r²SCAN gives zirconium nickel iridium silicide (Zr2NiIr3Si4) [P-4m2, tetragonal] an imaginary part of the dielectric constant due to interband transitions at 0.5 eV of 59, an imaginary part of the dielectric constant due to interband transitions at 0.75 eV of 38, an imaginary part of the dielectric constant due to interband transitions at 1 eV of 27, an imaginary part of the dielectric constant due to interband transitions at 1.25 eV of 26, an imaginary part of the dielectric constant due to interband transitions at 1.5 eV of 24 and an imaginary part of the dielectric constant due to interband transitions at 2 eV of 17.
r²SCAN gives SrPdP2O7 [Imma, orthorhombic] a calculated lowest direct bandgap of 0.93 eV.
r²SCAN predicts that Rh2Ga5 intermetallic [C2/c, monoclinic] has a closest Rh–Ga contact distance of 2.46 Å.
r²SCAN predicts that Lu2Au [Pnma] has a plasma frequency ωp of 2.21 eV, a √⟨v_F²⟩ of 3.05 ×10⁵ m/s, a ρ·λ of 34.4 ×10⁻¹⁶ Ω m², a ħω_p,min of 1.72 eV, an ωp,max of 2.74 eV and a ρλ along the most favorable axis of 25.5 ×10⁻¹⁶ Ω m².
r²SCAN gives La5Ge3P [P63/mcm, hexagonal] a real part of the dielectric constant at a wavelength of 633 nm of 11 and an absorptive part ε2 of the complex permittivity for 633 nm light of 15.
r²SCAN gives vanadium selenide (V2Se3) [P-1, triclinic] an elastic tensor component C24 of 2.8 GPa, an elastic tensor component C25 of 2.4 GPa, an elastic tensor component C26 of 0.4 GPa, an elastic tensor component C34 of 2.6 GPa, an elastic tensor component C35 of 0.2 GPa and an elastic tensor component C36 of -3.1 GPa.
r2SCAN+U predicts that Sr3CaMn3TiO12 [Pma2, orthorhombic] has a closest Mn–O contact distance of 1.87 Å, a closest Ti–O contact distance of 1.92 Å, a closest Ca–O contact distance of 2.47 Å and a closest Sr–O contact distance of 2.55 Å.
HSE predicts that K2RuO3(OH)2 [P212121, orthorhombic] has a max. abs. magnetic moment per Ru atom (within atomic spheres) of 0.82 μB and a max. abs. magnetic moment per O atom (within atomic spheres) of 0.20 μB.
r²SCAN gives ScPd3Cu2 intermetallic [Cmmm, orthorhombic] a volume-normalised absorption cross-section of a small spherical particle in water over 400–700 nm of 17 μm²/μm³ and a volume-normalised absorption cross-section of a small spherical particle in water over 700–1350 nm of 5.1 μm²/μm³.
r2SCAN+U predicts that schafarzikite-type NiSb2O4 has an average Bader charge of Ni of 1.36 e, an average Bader charge of Sb of 1.90 e and an average Bader charge of O of -1.29 e.
r²SCAN predicts that niobium hydride (Nb5H4) [I4/m, tetragonal] has a Nb 4d orbital occupancy per atom of 4.2, a barycentre of the filled part of the Nb 4d band referenced to the Fermi energy of -2.07 eV, a H 1s orbital occupancy per atom of 1.0 and a barycentre of the filled part of the H 1s band referenced to the Fermi energy of -6.92 eV.
r2SCAN+rVV10 predicts that B1 ScSb has a modulus of rigidity (G) of 42.1 GPa, an elastic modulus (E) of 106 GPa, a Poisson's ratio of 0.26, a calculated density of 5.50 g/cc, a B of 72.8 GPa and an elastic anisotropy index Aᵁ of 1.1. Experimentally, it has a bulk modulus of 58 GPa.